Computed values

WSSe, 2D slab by PBEsol+SOC => calculated smallest direct gap 1.553 eV
LaCo2Bi2O7 in Cmc2_1 by PBE+U => lattice constant a 20.32 Å, lattice constant b 5.422 Å, lattice constant c 5.988 Å